Calculated properties

Formula; Case; Theory; Remark; Result
N2 adsorbed on α-cristobalite SiO2(101) with 2.4 OSiMe3 and 2.4 OH per nm²; coverage 0.61 per nm², intact; r2SCAN+rVV10; "not checked against measurements; one of several forms of this termination"; adsorbate binding energy Eb (more negative = stronger binding) -0.21 eV
aqueous [BF2(OH)(H2O)] complex; four-coordinate tetrahedral, total spin 0; ωB97M-V/SMD//B3LYP-D4 with 12 explicit outer waters; -; Σq_IAO(outer H2O) 0.22 e